Task: estimate the DFT-HSE06 result for the bismuth nickel gallium oxide BiNi<sub>2</sub>GaO<sub>6</sub> (space group No. 146).
Answer: maximum atomic magnetic moment μ<sub>max</sub> 1.72 Bohr magnetons, μ<sub>0M</sub> 0.00 T and energy gain of the FM state over the most stable alternative spin configuration -2 meV per magnetic atom